crystal  symmetry  functional  density of states within about 0.4 eV of the Fermi level [states/eV per atom]
Hf2 Pt1 Re1  Cmmm, #65  SCAN  0.458